Computed values

According to HSE06 on r2SCAN+rVV10 geometries, Gd on the Hf sublattice paired with a missing O atom at the 180° ferroelectric domain wall on (010) in polar orthorhombic (Pca2₁) Hf0.5Zr0.5O2 (wall: locally Pbca with tetragonal pattern reversed and polar layers in register, cation order: alternating planes along c, charge: +1, defect positions: (0, 0, 0) and (0.25, -0.25, 0.25) in nonpolar parent cell, site: O (CN 3), wall area per complex: 53 Å², wall motion: O crosses cation plane) (remark: not checked against measurements) has a barrier for the same area of wall without the defect of 0.849 eV.
According to ωB97M-V/SMD//B3LYP-D4 with no outer waters, the aqueous conversion of [Sr(C4H4O6)(H2O)7] (capped square antiprismatic, singlet, ligand bound by 2 carboxyl O, protonated at alcohol O ×2) to [Sr(C4H4O6)(H2O)6] (dodecahedral, singlet, ligand bound by 2 carboxyl O, protonated at alcohol O ×2) (balanced by liquid water; ligand, in any protonation state: L-tartrate) (remark: not checked against measurements) has a standard Gibbs energy change at 25 °C of -11.3 kJ/mol.
At the harmonic transition-state theory on r2SCAN+rVV10//rev-vdW-DF2 level, the reaction Al(CH3)3* → Al(CH3)2* + CH3* on Al-terminated θ-CuAl2(001) precovered with 1.6 hfac per nm² (1.83 nm² cell, hfac: hexafluoroacetylacetonate) (remark: the same calculation in rev-vdW-DF2 missed its lab check on clean surfaces' barriers; the surface itself rearranges; the barrier may be far too high, as the path may not begin at the reactant's lowest pose; the layer rearranges into a higher form than its reference, and a lower one may exist; may be too fast, as any rise to the separated fragments isn't counted) shows a log10 of the forward rate constant in s⁻¹ (200 °C) of 8.8, a log10 of the forward rate constant in s⁻¹ (300 °C) of 9.2 and a log10 of the forward rate constant in s⁻¹ (400 °C) of 9.5.
According to rev-vdW-DF2, cyclo[CH(SiI2)CHCHCHCH](ads) → C5H5(ads) + SiI2(ads) over Si-terminated NbSi2 (10-12) (remark: further bonds break past the saddle) has a Si-C distance in the transition state (breaking bond) of 2.47 Å, a magnitude of the transition state's imaginary frequency (rigid slab) of 208 cm-1, a net Bader charge on the adsorbate in the transition state of -0.93 e and a zero-point correction to the forward barrier of -0.04 eV.
At the harmonic transition-state theory on RPBE//rev-vdW-DF2 level, the dissociation of adsorbed CH3CH into adsorbed CH3C and H on the Co/Si-terminated CoSi(100) surface shows a log10 of the forward rate constant in s⁻¹ (200 °C) of 6.6, a log10 of the forward rate constant in s⁻¹ (300 °C) of 7.8, a log10 of the forward rate constant in s⁻¹ (400 °C) of 8.7 and a log10 of the backward rate constant in s⁻¹ (300 °C, per site at unit coverages) of 10.2.
At the r²SCAN level, Ti at the Cu Σ11 (113) symmetric tilt GB with [1-10] tilt axis (fcc) (substitutional at a Cu site 1.2 Å from the GB plane, one solute per 0.85 nm²) (remark: this method missed its lab check) shows a segregation energy from a substitutional site in bulk Cu (negative if bound) of -0.05 eV.
According to transition-state theory with Eckart tunneling on ωB97M-V//ωB97X-D3(BJ), the gas-phase protolysis Ru(C2H5)Cp(CO)2 + HCOOH → Ru(HCOO)Cp(CO)2 + C2H6 (remark: this method missed its lab check on rates; one step's saddle wasn't found in DFT) has a log10 of the rate constant in cm³ molecule⁻¹ s⁻¹ (100 °C, high-pressure limit) of -29.0, a log10 of the rate constant in cm³ molecule⁻¹ s⁻¹ (200 °C, high-pressure limit) of -26.0, a log10 of the rate constant in cm³ molecule⁻¹ s⁻¹ (300 °C, high-pressure limit) of -24.1 and a log10 of the rate constant in cm³ molecule⁻¹ s⁻¹ (400 °C, high-pressure limit) of -22.6.
At the PBE0-D3(BJ)//ωB97X-D3(BJ) level, the dissociative attachment process e + InCl2(OH) → Cl + InCl(OH)⁻ in the gas phase (remark: not checked against measurements) shows a thermochemical threshold energy at 0 K of 0.81 eV.
At the ωB97M-V//r2SCAN+rVV10 level, the ligand transfer F* + Al(CH3)3 → CH3* + AlF(CH3)2, which hands CH3 to a top Ga atom (originally bonded to 3 F and 2 O) on fluorinated β-Ga2O3(010), θ(F) = 11.6 nm⁻² (1.37 nm² surface cell) (remark: not checked against measurements; a ligand has nearly transferred in the adsorbed state; the surface is metastable, as it has a lower form) shows an adsorption energy before reaction (negative if bound) of -2.32 eV.
According to rev-vdW-DF2, a 3-atom Ag cluster on bare wurtzite ZnO(10-10) (lowest form found, unreacted with the surface) (remark: the same calculation in r2SCAN+rVV10 missed its lab check) has a binding energy per atom against isolated adatoms (positive if bound) of 0.67 eV, an energy to detach one atom as an isolated adatom of 0.56 eV, an energy per atom relative to the bulk metal of 0.95 eV and a binding energy per atom against free atoms (positive if bound) of 1.82 eV.
At the LAK on r2SCAN geometries level, an In atom (neighbours O at 2.05, 2.07, 2.21 and 2.25 Å; H at 1.84 Å; nearest metal In at 3.08 Å; 1.84 Å from the defect) at an O vacancy holding one H (charge +1; as H on metal; the missing O was bonded to 2 In and 1 Zn; nearest metals In at 2.0 Å, In at 2.2 Å, Zn at 2.6 Å, Ga at 3.4 Å and Ga at 3.6 Å) in amorphous InGaZnO4 (a-InGaZnO4) (remark: such values missed their lab check, which had only other elements; a learned potential made the glass; includes a lasting rearrangement of the glass) shows a quadrupole coupling C_Q of ¹¹⁵In of -228 MHz and a field-gradient asymmetry η of 0.73.
According to r²SCAN, cubic calcium fluoride (CaF2) in Fm-3m (fluorite phase, (111)[11-2] shear deformation with the remaining strain components free to relax) (remark: past the first instability in r2SCAN) has a shortest Ca-F distance (among the unstrained crystal's neighbours, at the highest stress) of 2.27 Å, a longest Ca-F distance (among the unstrained crystal's neighbours, at the highest stress) of 2.67 Å, a shortest F-F distance (among the unstrained crystal's neighbours, at the highest stress) of 2.46 Å and a longest F-F distance (among the unstrained crystal's neighbours, at the highest stress) of 2.94 Å.
At the r2SCAN+rVV10 level, polar orthorhombic (Pca21) HfO2 with Si on 12.5% of the cation sites, with the dopants filling adjacent cation planes in turn, normal to the polar phase's a axis (stress-free, Hf28Si4O64 cell) shows a mean Born effective charge of Si of 4.19 e, a mean Born effective charge of Hf of 5.17 e and a mean Born effective charge of O of -2.52 e.
According to r2SCAN+rVV10, vacancy-compensated Al-doped HfO2 in the antipolar Pbca structure, 6.25% Al on cation sites, 1.56% V_O on O sites (Hf30Al2O63 SQS supercell, one configuration, matched to the polar phase's (001) plane at -1% biaxial strain, own lowest-energy orientation) has a mean Bader charge of Al of 2.60 e, a mean Bader charge of Hf of 2.72 e and a mean Bader charge of O of -1.38 e.
At the HISS + one-dimensional multiphonon theory with HSE06 coupling level, B on Si's site next to In on Si's site in diamond cubic Si in Fd-3m (net spin 1 μB at charge -1 and 0 μB at charge -2) (remark: the pair isn't bound at some charges; other routes probably dominate; such values missed their lab check badly, and real capture can be far faster) shows a direct multiphonon capture cross-section at 300 K (electron capture at charge -1) of 5e-19 cm².
According to PBEsol ΔSCF on r2SCAN+rVV10 geometries, a surface Ge atom (bonded to 3 Ge, and to Si of the adsorbate; 0.4 Å below the adsorbate-free surface's top heavy atom) beside reacted SiH2Cl2 (split into ClH2Si (on Ge) and Cl (on Ge)) on bare Ge(100), with buckled dimers (p(2×2)) (coverage 0.78 per nm²) (remark: its lab check passed, but had no case like this; a 3p hole stands in for the 3d one; other products may be lower) has a core-level Ge 3d5/2 binding energy (from the vacuum level of the adsorbate-free surface, calibrated to one measured line) of 33.88 eV and a core-level Ge 3d5/2 binding-energy shift (relative to the substrate's own line) of 0.06 eV.
At the HSE06 on r2SCAN+rVV10 geometries level, La on the Hf sublattice paired with a missing O atom at the 180° ferroelectric domain wall on (010) in polar orthorhombic (Pca2₁) Hf0.5Zr0.5O2 (one defect pair of net charge +1 per 53 Å² of wall, located at (0, 0, 0) and (0.25, -0.25, 0.25) of the non-polar parent cell, 3-coordinate oxygen site, cation species alternating plane by plane along c, tetragonal pattern conserved, polar layers in registry, oxygen remaining in its tetrahedral cation cage during wall motion) (remark: not checked against measurements) shows a barrier for the same area of wall without the defect of 0.145 eV.
At the r2SCAN+rVV10 level, an M-phase (P21/c) ZrO2 (-101) film with 8 layers of metal ions and vacuum on both sides (lateral cell dimensions optimized, as-cut areas used, no adsorbates) (remark: not checked against measurements) shows a spacing between cation layers 1 and 2 (counted from the surface, mean of both faces) of 1.723 Å, a spacing between cation layers 2 and 3 (counted from the surface, mean of both faces) of 1.875 Å, a spacing between cation layers 3 and 4 (counted from the surface, mean of both faces) of 2.000 Å and a spacing between cation layers 4 and 5 (counted from the surface, mean of both faces) of 1.904 Å.
According to r²SCAN, interstitial H in amorphous In-Ga-Sn-O with an In:Ga:Sn atomic ratio of 4:1:1 (q = -1, hydroxyl with O–Sn = 2.05 Å and O–In = 2.30 Å, next O at 1.8 Å from H) (remark: a learned potential made the glass; this method's wavenumbers just missed their lab check) has a harmonic O-H stretch wavenumber of 3306 cm-1, a O-H bond length of 0.986 Å and a Bader charge of H of 0.60 e.
According to RPBE//rev-vdW-DF2, the decomposition of surface-bound CH2CHCHCH2 to surface-bound CH2CHCCH2 and hydrogen adatom on Rh(111) has an activation barrier from the adsorbed reactant of 0.58 eV and an energy of the transition state relative to the gas-phase reactant of -0.41 eV.
At the RPBE//rev-vdW-DF2 level, the reaction RuH2(PF3)2* → RuH2(PF3)* + PF3* on Ru/Si-terminated CsCl-type RuSi(110) (remark: the barrier may be too low, as DFT didn't follow the whole path) shows an activation barrier from the adsorbed reactant of 1.04 eV.
At the r2SCAN ΔSCF on r2SCAN+rVV10 geometries level, a C atom (in C4H12N2Sn; bonded to 3 H and N; C-N 1.46 Å; one of 3 alike) of the adsorbed product of the step O-Sn(NMe2)3* + H → O-Sn(NMe2)2* + HNMe2 (earlier: Sn(NMe2)4 binds at O-H and loses NMe2 as HNMe2) on α-cristobalite SiO2(101) slab with single (Q3) silanols at a coverage of 4.9 nm⁻² (adsorbed at an areal density of 0.61/nm²) (remark: not checked against measurements; the product may have lower forms) shows a core-level C 1s binding-energy shift (relative to C bonded to 3 H and N in gaseous Sn(NMe2)4) of 0.40 eV, an initial-state part of the C 1s shift (relative to C bonded to 3 H and N in gaseous Sn(NMe2)4) of 1.00 eV and a final-state (screening) part of the C 1s shift (relative to C bonded to 3 H and N in gaseous Sn(NMe2)4) of -0.60 eV.
According to GGA-PBEsol, a single Mo atom adsorbed at the B step edge (triangular microfacet) of Ru(0001) has a distance to the nearest Ru atom (at the step's foot) of 2.43 Å, a Bader charge (at the step's foot) of 0.51 e and a magnitude of its Hirshfeld spin moment (at the step's foot) of 0.00 μB.
At the HSE06 on r2SCAN geometries level, an O atom (bonded to 1 In, 1 Ga and 2 Zn; 3.13 Å from the defect) at interstitial H (charge -1; as a hydroxyl; nearest metals Zn at 2.4 Å, Zn at 2.4 Å, Zn at 2.5 Å, Ga at 2.8 Å and In at 3.0 Å) in amorphous InGaZnO_x (In/Ga/Zn molar ratio 1/1/2) (remark: such values missed their lab check; a learned potential made the glass; it may ionize in a larger cell; metals trap two of the electrons, and in HSE06 such forms are almost never as stable as charge +1) shows a quadrupole coupling C_Q of ¹⁷O of 3.57 MHz.
According to r2SCAN+rVV10, the reaction O-H* + AlMe2(OiPr) → O-AlMe2* + iPrOH (AlMe2(OiPr) = isopropoxodimethylaluminium) at a full inhibitor layer of acetylacetone (enol) (bound by Hacac + OH* → C5H7O2* + H2O; 3.6 per nm²) on a-Al2O3 (7.2 OH/nm²) (1.11 nm² supercell) (remark: one patch of a glass that a learned potential made; the slab has a lower form) has a Bader charge of the reacting H atom at the transition state of 0.62 e and a Bader charge of the reacting Al atom at the transition state of 2.46 e.
According to r2SCAN-D4//ωB97X-D3(BJ), the gas-phase dissociative electron attachment e⁻ + SiMe2Ph → SiMe2⁻ + Ph (remark: not checked against measurements) has a thermochemical threshold energy at 0 K of 2.63 eV.
At the rev-vdW-DF2 level, Al(CH3CH(CH2)CH3)Cl2 fragment on the aluminum/Co-terminated CoAl(110) surface (remark: some starts fell apart, so it may be short-lived) shows a zero-point energy change on adsorption of -0.06 eV, a net Bader charge on the adsorbate of -0.08 e, a work function change on adsorption (one adsorbate per 0.91 nm²) of 0.02 eV and a highest harmonic wavenumber of the adsorbate of 2995 cm-1.
According to PBEsol + non-self-consistent spin-orbit coupling on rescaled r2SCAN geometries, a suspended (111)-oriented film, 1.33 nm in thickness, of cubic iridium (Ir) in Fm-3m (number of atomic layers N = 6) has a density of states at the Fermi level of 1.11 states/(eV atom).
According to r²SCAN, a Ga atom (neighbours O at 1.83, 1.83, 1.84, 1.96 and 2.25 Å; nearest metal In at 2.95 Å; 3.95 Å from the defect) at interstitial H (charge 0; as H on metal; nearest metals In at 1.9 Å, Ga at 2.3 Å, In at 2.5 Å, Ga at 2.9 Å and In at 3.1 Å) in amorphous In-Ga oxide (In:Ga = 1:1) (remark: a learned potential made the glass; the structure isn't a minimum in HSE06; this form is never the stable one in HSE06) has a net s spin on the atom (in its PAW sphere) of -0.002 electrons, a net p spin on the atom (in its PAW sphere) of 0.001 electrons and a net d spin on the atom (in its PAW sphere) of 0.003 electrons.
At the harmonic transition-state theory on r2SCAN+rVV10//rev-vdW-DF2 level, CH3C(C)CH2* → CH3C(C)CH* + H* on the Al-terminated RuAl(100) surface (remark: the same calculation in rev-vdW-DF2 missed its lab check on barriers) shows a log10 of the forward rate constant in s⁻¹ (200 °C) of 0.8, a log10 of the forward rate constant in s⁻¹ (300 °C) of 3.0, a log10 of the forward rate constant in s⁻¹ (400 °C) of 4.5 and a log10 of the backward rate constant in s⁻¹ (300 °C, per site at unit coverages) of 7.6.
At the HSE06 on r2SCAN geometries level, a Ga atom (bonded to 4 O; 3.42 Å from the defect) at an O vacancy (charge 0; the missing O was bonded to 3 Ga; nearest metals Ga at 1.4 Å, Ga at 1.6 Å, Ga at 2.1 Å, Ga at 2.8 Å and Ga at 3.4 Å) in amorphous In-Ga-Zn oxide (In:Ga:Zn = 1:4:1) (remark: such values missed their lab check; a learned potential made the glass) shows a quadrupole coupling C_Q of ⁷¹Ga of -14.4 MHz.
According to r2SCAN+rVV10, one Hf atom on free-standing pristine monolayer 1H-MoSe2 (at its deepest site) (remark: a lower state that displaces an atom of the sheet isn't counted) has a distance from the sheet's mid-plane of 0.00 Å, a Bader charge of Hf of 1.67 e, a Hirshfeld moment of Hf of 0.00 μB, a net spin moment of 0 μB, a shortest Hf-Se distance of 2.50 Å and a shortest Hf-Mo distance of 2.50 Å.